Computed values

At the RPBE level, copper-site tungsten (WCu) in CuAl (C2/m) (the 4i Cu position whose shortest interatomic distance is 2.49 Å, to Al, lattice parameter β = 125°) (remark: not checked against measurements) shows a formation energy relative to the most stable W site in the extreme Cu-rich limit, where a native defect has zero formation energy of 0.00 eV, a formation energy relative to the most stable W site in the extreme Al-rich limit, where a native defect has zero formation energy of 0.00 eV and a formation energy relative to the most stable W site, at the midpoint of the chemical potential range of 0.00 eV.
At the RPBE level, titanium-site tungsten (WTi) in titanium disilicide (Fddd) (a < b < c) (remark: not checked against measurements) shows a formation energy relative to the most stable W site in the extreme Ti-rich limit, where a native defect has zero formation energy of 0.00 eV, a formation energy relative to the most stable W site in the extreme Si-rich limit, where a native defect has zero formation energy of 0.00 eV and a formation energy relative to the most stable W site, at the midpoint of the chemical potential range of 0.00 eV.
At the DFT (r2SCAN) level, cobalt-site tungsten (WCo) in cobalt monosilicide (P2_13) (remark: not checked against measurements) shows a formation energy relative to the most stable W site in the extreme Co-rich limit, where a native defect has zero formation energy of 1.97 eV, a formation energy relative to the most stable W site in the extreme Si-rich limit, where a native defect has zero formation energy of 0.00 eV and a formation energy relative to the most stable W site, at the midpoint of the chemical potential range of 0.29 eV.
According to DFT (r2SCAN), aluminum-site tungsten (WAl) in ruthenium aluminide (Pm-3m) (remark: not checked against measurements) has a formation energy relative to the most stable W site in the extreme Ru-rich limit, where a native defect has zero formation energy of 0.00 eV, a formation energy relative to the most stable W site in the extreme Al-rich limit, where a native defect has zero formation energy of 0.00 eV and a formation energy relative to the most stable W site, at the midpoint of the chemical potential range of 0.00 eV.
According to RPBE, W on Al's site in NiAl (Pm-3m) (remark: not checked against measurements) has a formation energy relative to the most stable W site in the extreme Ni-rich limit, where a native defect has zero formation energy of 0.00 eV, a formation energy relative to the most stable W site in the extreme Al-rich limit, where a native defect has zero formation energy of 0.61 eV and a formation energy relative to the most stable W site, at the midpoint of the chemical potential range of 0.00 eV.
According to RPBE, nickel-site tungsten (WNi) in dinickel silicide (Pnma) (Ni 4c site with nearest-neighbor Si at 2.29 Å) (remark: not checked against measurements) has a formation energy relative to the most stable W site in the extreme Ni-rich limit, where a native defect has zero formation energy of 0.64 eV, a formation energy relative to the most stable W site in the extreme Si-rich limit, where a native defect has zero formation energy of 0.48 eV and a formation energy relative to the most stable W site, at the midpoint of the chemical potential range of 0.48 eV.
At the DFT (r2SCAN) level, W substituting for Si in an off-center position in zirconium disilicide (Cmcm) (Si 4c site with nearest-neighbor Si at 2.39 Å) (remark: not checked against measurements) shows a formation energy relative to the most stable W site in the extreme Zr-rich limit, where a native defect has zero formation energy of 0.00 eV, a formation energy relative to the most stable W site in the extreme Si-rich limit, where a native defect has zero formation energy of 3.81 eV and a formation energy relative to the most stable W site, at the midpoint of the chemical potential range of 1.46 eV.
At the RPBE level, W on Ru's site in Ru2Al3 (I4/mmm) (remark: not checked against measurements) shows a formation energy relative to the most stable W site in the extreme Ru-rich limit, where a native defect has zero formation energy of 3.57 eV, a formation energy relative to the most stable W site in the extreme Al-rich limit, where a native defect has zero formation energy of 0.10 eV and a formation energy relative to the most stable W site, at the midpoint of the chemical potential range of 1.83 eV.
According to DFT (r2SCAN), tantalum-site tungsten (WTa) in tantalum disilicide (P6_222) (remark: not checked against measurements) has a formation energy relative to the most stable W site in the extreme Ta-rich limit, where a native defect has zero formation energy of 0.10 eV, a formation energy relative to the most stable W site in the extreme Si-rich limit, where a native defect has zero formation energy of 0.00 eV and a formation energy relative to the most stable W site, at the midpoint of the chemical potential range of 0.00 eV.
At the DFT (r2SCAN) level, aluminum-site tungsten (WAl) in niobium trialuminide (I4/mmm) (Al 4d site, D0_22 structure) (remark: not checked against measurements) shows a formation energy relative to the most stable W site in the extreme Al-rich limit, where a native defect has zero formation energy of 4.55 eV, a formation energy relative to the most stable W site in the extreme Nb-rich limit, where a native defect has zero formation energy of 0.19 eV and a formation energy relative to the most stable W site, at the midpoint of the chemical potential range of 2.36 eV.
At the RPBE level, W on Mo's site in MoSi2 (I4/mmm) (remark: not checked against measurements) shows a formation energy relative to the most stable W site in the extreme Mo-rich limit, where a native defect has zero formation energy of 0.37 eV, a formation energy relative to the most stable W site in the extreme Si-rich limit, where a native defect has zero formation energy of 0.00 eV and a formation energy relative to the most stable W site, at the midpoint of the chemical potential range of 0.00 eV.
At the DFT (r2SCAN) level, W on Si's site in PtSi (Pnma) (remark: not checked against measurements; the crystal distorts easily, so it may depend on the cell) shows a formation energy relative to the most stable W site in the extreme Pt-rich limit, where a native defect has zero formation energy of 2.98 eV, a formation energy relative to the most stable W site in the extreme Si-rich limit, where a native defect has zero formation energy of 4.10 eV and a formation energy relative to the most stable W site, at the midpoint of the chemical potential range of 3.54 eV.
According to RPBE, rhodium-site tungsten (WRh) in rhodium aluminide (Pm-3m) (remark: not checked against measurements) has a formation energy relative to the most stable W site in the extreme Rh-rich limit, where a native defect has zero formation energy of 0.96 eV, a formation energy relative to the most stable W site in the extreme Al-rich limit, where a native defect has zero formation energy of 0.00 eV and a formation energy relative to the most stable W site, at the midpoint of the chemical potential range of 0.00 eV.
According to DFT-PBEsol, nickel-site tungsten (WNi) in Ni2Al3 (P-3m1) (remark: not checked against measurements) has a formation energy relative to the most stable W site in the extreme Ni-rich limit, where a native defect has zero formation energy of 1.82 eV, a formation energy relative to the most stable W site in the extreme Al-rich limit, where a native defect has zero formation energy of 0.90 eV and a formation energy relative to the most stable W site, at the midpoint of the chemical potential range of 1.36 eV.
According to DFT (r2SCAN), aluminum-site tungsten (WAl) in zirconium trialuminide (I4/mmm) (Wyckoff position 4c (Al), D0_23 phase) (remark: not checked against measurements) has a formation energy relative to the most stable W site in the extreme Al-rich limit, where a native defect has zero formation energy of 2.71 eV, a formation energy relative to the most stable W site in the extreme Zr-rich limit, where a native defect has zero formation energy of 0.14 eV and a formation energy relative to the most stable W site, at the midpoint of the chemical potential range of 0.84 eV.